Calculated properties

formula & symmetry & method & remark & result \\
\hline
Y2AuZn & Pm & r2SCAN & - & optical absorption per unit volume of a small spherical particle in water between 400 and 700 nm 29 μm²/μm³; optical absorption per unit volume of a small spherical particle in water between 700 and 1350 nm 5.4 μm²/μm³ \\
Zn2Pd2MgSc2 & C2/m & r2SCAN & - & Sc 3d electron count per atom (filled states) 1.9; centroid of the occupied Sc 3d PDOS (EF = 0) -1.90 eV; Pd 4d electron count per atom (filled states) 9.4; centroid of the occupied Pd 4d PDOS (EF = 0) -3.59 eV; Zn 3d electron count per atom (filled states) 10; centroid of the occupied Zn 3d PDOS (EF = 0) -7.38 eV \\
CsTl2MgF5 & Immm & r2SCAN & - & conduction-band density-of-states effective mass 1.1 m_e; effective conduction band density of states (300 K) 3.1e+19 cm^-3; energy distance from the lowest conduction band to the next 0.18 eV; hole eff. mass 4.6 m_e; DOS effective mass m*_DOS (holes) 8.4 m_e; valence-band effective DOS at 300 K 6.1e+20 cm^-3 \\
Ag2HP3O9 & P-1 & r2SCAN shifted to the HSE06 gap & - & index of refraction at 39° to the b-axis for a wavelength of 589 nm 1.70; real part of the refractive index at 589 nm with the electric field 42° off the a axis 1.71; refractive index at 589 nm at 48° to the c axis 1.72 \\
PmK3Sb2Te6 & C2/m & r2SCAN+rVV10 shifted to the HSE06 gap & 4f levels left out & theoretical absorption threshold measured from the band-gap energy 0.16 eV; photon energy at which the direct absorption coefficient reaches 10 μm⁻¹ 2.15 eV; direct optical absorption coefficient α at λ = 589 nm 0.00 per μm; theoretical maximum power conversion efficiency of a 0.5 μm thick solar cell from direct absorption 18.2 % \\
C8H7N3OS & P21/c & r2SCAN+rVV10 & - & me* along b 1.0 m_e; electron effective mass me* at 17° from c 2.6 m_e; electron effective mass at 17° from the normal to the bc plane 6.6 m_e \\
CuPtSrAs2 & P4/nmm & r2SCAN & - & shear modulus 39.3 GPa; Young modulus 104 GPa; Poisson ratio 0.32; ρ 8.43 g/cc; incompressibility K 94.6 GPa; universal elastic anisotropy index 0.11 \\
InBi2S4F & C2/m & r2SCAN & - & hole effective mass mh* at 16° from [001] 0.85 m_e; hole mass along the b-axis 1.0 m_e; hole effective mass at 16 degrees from the direction perpendicular to the bc plane 4.3 m_e \\
Ce4RhBr5 & C2/m & HSE06 & - & magnitude of the largest Ce magnetic moment within atomic spheres 1.24 μ_B; magnitude of the largest Rh magnetic moment within atomic spheres 0.17 μ_B \\
BaGeF & R-3m & r2SCAN & - & theoretical band gap Eg 0.00 eV \\
Y4Ni4Al & C2/m & r2SCAN & - & bulk resistivity times mean free path along the axis where the product is largest 25.6 ×10⁻¹⁶ Ω m² \\
Tl5FrF6 & C2/m & r2SCAN & - & electron effective mass at 7° from the normal to the bc plane 0.42 m_e; electron effective mass me* at 7° from c 1.1 m_e; me* along b 1.2 m_e \\
CrO & Cccm & r2SCAN+U & - & dNN(Cr–O) 2.00 Å \\
AgNiSb2 & P-3m1 & r2SCAN & - & imaginary part of the interband dielectric function at 0.5 eV 20; imaginary part of the interband dielectric function at 0.75 eV 27; imaginary part of the interband dielectric function at 1 eV 31; imaginary part of the interband dielectric function at 1.25 eV 31; imaginary part of the interband dielectric function at 1.5 eV 36; imaginary part of the interband dielectric function at 2 eV 22 \\
Sr2SiO4 & P2_1/m & r2SCAN & - & ⟨V_Bader⟩(Sr) 16.6 Å3; ⟨V_Bader⟩(Si) 2.9 Å3; ⟨V_Bader⟩(O) 16.0 Å3 \\
RhOF & P2_1 & r2SCAN & - & bulk modulus B 144 GPa \\